Ba2SrNi3O9 (R-3c), temperature: 600, bands: hse06, carriers: electrons, doping: 19
functional: phonons at Γ and the response to a field (r2SCAN+U+rVV10)
static permittivity, as AMSET was given it: 22.2
polar phonon's effective energy: 40 meV

TlCuO (P21/m)
functional: derived from AMSET without the carriers' screening of phonons (r2SCAN's bands fitted to HSE06's, with spin-orbit coupling), and from the phonons' Boltzmann equation (r2SCAN+U+rVV10)
peak figure of merit with electrons at 300 K for the calculated lattice: 1.25

RbAg2Au3 (P6/mmm), (20-21) surface
functional: r²SCAN
work function: 3.54 eV

BaO3 (Aea2)
functional: r²SCAN
volume: 16.8 Å³ per atom

Ir2Be3 (I4/mmm), start: r²SCAN
functional: G0W0 from r2SCAN
lifetime of electrons at 2 eV by G0W0: 9.8 fs
inelastic mean free path of electrons at 2 eV by G0W0: 6.3 nm
lifetime of holes at 2 eV by G0W0: 3.9 fs
inelastic mean free path of holes at 2 eV by G0W0: 1.6 nm
inelastic mean free path of electrons at 5 eV by G0W0: 2.6 nm

yttrium borate (R-3c)
functional: r²SCAN
mean linear thermal expansion at 300 K in the full quasi-harmonic approximation by r2SCAN: 2.4 10⁻⁶/K
share of the positive part of the expansion at 300 K that modes with a negative Grüneisen parameter cancel, by r2SCAN: 44 %

NaZn2Cr2O10H3 (C2/m)
functional: r2SCAN+rVV10
density: 3.75 g/cm³
energy above competing phases: -29 meV/atom
cohesive energy: 4.34 eV/atom
measured: NaZn2Cr2O10H3 (phase not stated): density = 3.24 g/cm³ (specific gravity)

carbon diselenide (Cmce), (113) surface plane
functional: r2SCAN+rVV10
surface energy: 0.13 J/m²

Mg3Ta6O11 (P-3m1)
functional: r²SCAN
density: 9.40 g/cm³
energy above competing phases: 5 meV/atom
cohesive energy: 6.86 eV/atom

ZnSnAsP (I212121)
functional: strained cells' stresses (r2SCAN)
longitudinal modulus, as AMSET was given it: 120 GPa

NiSb3 (Im-3)
functional: r²SCAN
formation energy: -0.13 eV per atom

MgCu6Zn5 (P-3m1)
functional: r²SCAN
mean linear thermal expansion at 300 K in the full quasi-harmonic approximation by r2SCAN: 23.4 10⁻⁶/K
share of the positive part of the expansion at 300 K that modes with a negative Grüneisen parameter cancel, by r2SCAN: 0.00 %